Calculated properties

Formula  Space group  Theory  net magnetization [μB per atom]
Mn3Ni  I4/mmm  DFT (LDA)  0.24